| Formula | Space group | Functional | Calculated smallest direct gap [eV] |
|---|---|---|---|
| SrBF5 | Pmn21 | AM05 | 7.916 |